Computed values

1. InAlAsP [Pmm2], on the lattice of InGaAsP: DFT-PBEsol average distance from each atom to its closest neighbor 2.449 Å, average nearest-neighbor distance at the 4-coordinate Al site 2.428 Å
2. PbSeO$_{3}$, 2D form, +3% in-plane biaxial strain: DFT-PBEsol average distance from each atom to its closest neighbor 1.833 Å, thickness t measured between outermost atomic centres 2.395 Å, shortest bond length from Pb to its first coordination sphere 2.318 Å, longest Pb–X distance (X = first-shell neighbor) 2.659 Å